Computed values

TaWMo2S8 in Cm, monoclinic, atomically thin sheet, number of layers: 1 by rev-vdW-DF2 → density of states within about 0.2 eV of the Fermi energy 0.299 states/eV per atom